## AgCuAl2 (R3m), (11-20) facet, 8.6 Å thick film
PBE results
work function Φ: 4.1 eV